Calculated properties

crystal	symmetry	functional	remark	result
ZnTlAs3O6	R3	HSE03	doubtful	hole mass (harmonic mean over directions) 1.206 m_e
GaIn5As3PSb2	P1	HISS	-	hole mass (harmonic mean over directions) 0.110 m_e; energy of mixing from In5GaP4Sb2 and In5GaAs4Sb2 in the C222 structure 1.333 meV/atom
Cs6OTe2	Fm-3m	N12	-	hole mass (harmonic mean over directions) 0.590 m_e
Ca2SnGeAs4	I-4	PBEsol	-	hole mass (harmonic mean over directions) 0.196 m_e